Calculated properties

Q: What does r²SCAN+U give for a (110)-oriented V<sub>2</sub>SiO<sub>4</sub> surface (space group No. 62) (outermost layer 2 O, subsurface SiO)?
A: The E<sub>surf</sub> is 1.86 J/m^2.

Task: estimate the r²SCAN on a learned potential's paths result for Vac<sub>Nb</sub> migration in zirconium niobium indium carbide (Zr<sub>2</sub>Nb<sub>4</sub>In<sub>3</sub>C<sub>3</sub>) (space group No. 15) (path: the easiest).
Answer: migration barrier 4.21 eV

Q: What does r2SCAN meta-GGA give for the (101) surface of Ag2CdGeS4 (space group I-42m) (ending in half a plane of Cd over S)?
A: The E<sub>surf</sub> is 0.52 J/m^2.

Q: What does r²SCAN with HSE06 band edges give for the point defect Vac<sub>P</sub> in Be<sub>2</sub>Si<sub>2</sub>As<sub>3</sub>P (space group No. 5)?
A: The (0/+) charge transition level above the VBM is 0.95 eV, the (0/+) charge transition level below the CBM is 0.66 eV, the (-/0) charge transition level above the VBM is 1.49 eV and the (-/0) charge transition level below the CBM is 0.11 eV.

Task: estimate the DD-RSH-CAM result for the point defect Sn<sub>In</sub> in Cu<sub>2</sub>In<sub>2</sub>Te<sub>3</sub>S (space group No. 5).
Answer: (0/+) charge transition level above the VBM 0.91 eV, (0/+) charge transition level below the CBM 0.34 eV, (-/0) charge transition level above the VBM 1.02 eV and (-/0) charge transition level below the CBM 0.23 eV

Task: estimate the r2SCAN meta-GGA result for a dilute Si impurity in LaRhSn<sub>2</sub> intermetallic (space group No. 63) (remark: it replaces Sn).
Answer: ΔH<sub>sol</sub> at saturation 0.39 eV and volume change -10.6 Å³ per solute atom

Q: What does r²SCAN with HSE06 band edges give for the point defect P<sub>N</sub> in o-Zr<sub>3</sub>N<sub>4</sub> (Wyckoff 4c, x = 0.36, y = 0.25, z = 0.48, at equilibrium with the competing phases the host would decompose into)?
A: The E<sub>form</sub> at the VBM (q = +2) is 1.42 eV, the E<sub>form</sub> at the VBM (q = +1) is 2.31 eV and the E<sub>form</sub> at the VBM (q = 0) is 2.23 eV.

Task: estimate the r²SCAN with HSE06 band edges result for the point defect F<sub>i</sub> in PbCl2-type BaF<sub>2</sub> (growth conditions most conducive to defect formation).
Answer: formation energy with the Fermi level at midgap -0.74 eV

Q: What does r²SCAN+rVV10 with HSE06 band edges give for the point defect Bi<sub>i</sub> in rhombohedral Bi<sub>2</sub>Te<sub>3</sub> (growth conditions most conducive to defect formation) (remark: further charges may be stable)?
A: The E<sub>form</sub> at the VBM (q = +3) is -0.19 eV and the E<sub>form</sub> at the VBM (q = +1) is 1.28 eV.

Q: What does r2SCAN meta-GGA give for the (10-11) surface of SnNbSe2 (space group P63/mmc) (ending in half a plane of Se over Se and Nb)?
A: The vacuum work function is 4.40 eV.

Task: estimate the r²SCAN+rVV10 result for sodium tin sulfide (Na<sub>2</sub>Sn<sub>2</sub>S<sub>3</sub>) (space group No. 8).
Answer: bulk layer spacing d 8.75 Å and shortest interlayer contact 3.36 Å

Q: What does PBE0 give for a nearest-neighbor Vac<sub>La</sub>–Ca<sub>La</sub> pair in rhombohedral perovskite LaAlO<sub>3</sub> (remark: the host may rearrange around Ca_La–v_La(0))?
A: The E<sub>b</sub> (Ca<sub>La</sub>[0] + Vac<sub>La</sub>[0] ⇌ (Ca<sub>La</sub>–Vac<sub>La</sub>)[0], energy cost of separating the pair) is 1.27 eV.

Task: estimate the r2SCAN meta-GGA result for the (001) surface of Sr2NbO3N (space group Cmcm) (ending in half a plane of ON over Sr2NbO2).
Answer: computed E<sub>g</sub>(surface) 0.84 eV

Task: estimate the r²SCAN with HSE06 band edges result for the point defect Li<sub>Ca</sub> in Ca<sub>2</sub>BiO<sub>2</sub>(AsO<sub>4</sub>) (space group No. 36) (remark: further charges may be stable).
Answer: (-/+) charge transition level above the VBM 0.65 eV and (-/+) charge transition level below the CBM 3.88 eV

Task: estimate the r²SCAN+rVV10 with HSE06 band edges result for the point defect Sn<sub>Bi</sub> in Bi<sub>2</sub>TeS<sub>2</sub> (space group No. 160) (Wyckoff 3a (0, 0, 0.21), at the chemical potential limit that most favors the defect).
Answer: E<sub>form</sub> at the VBM (q = +1) -0.38 eV, E<sub>form</sub> at the VBM (q = 0) 0.53 eV and E<sub>form</sub> at the VBM (q = -1) 1.17 eV

Q: What does r²SCAN+rVV10 give for the neutral point defect Vac<sub>In</sub> in chalcopyrite InGaSb<sub>2</sub> (in the indium-rich limit)?
A: The formation energy E<sub>f</sub> is 2.30 eV.